Within r2SCAN molecular dynamics, the recoil ejection of SiF3 from the surface of Si(100)-(2×1), with one H on each dimer atom, then modified (added HF: 2.5 per nm²) (kick along the outward normal to the group SiF3 as a whole, which has 1 Si-Si bond to the surface and whose Si lies 0.93 Å below the highest atom, 1.18 nm² cell at 0 K, one trajectory after a recoil of 4.07 eV) is found to have a magnetic moment summed over the atomic spheres of the SiF₃ at 17.8 fs of 0.00 Bohr magnetons, a magnetic moment summed over the atomic spheres of the SiF₃ at 37.3 fs of 0.00 Bohr magnetons, a magnetic moment summed over the atomic spheres of the SiF₃ at 59.8 fs of 0.00 Bohr magnetons, a magnetic moment summed over the atomic spheres of the SiF₃ at 91.3 fs of 0.00 Bohr magnetons and a magnetic moment summed over the atomic spheres of the SiF₃ at 140.8 fs of 0.43 Bohr magnetons.